First-principles data

SrHg2In2 [I4/mmm], (100) surface, 9.1 Å film by DFT-r2SCAN -> work function 3.72 eV
MgHg3SeTe3 [R3m], (11-20) surface, 11.3 Å film by HISS -> ionization energy 5.85 eV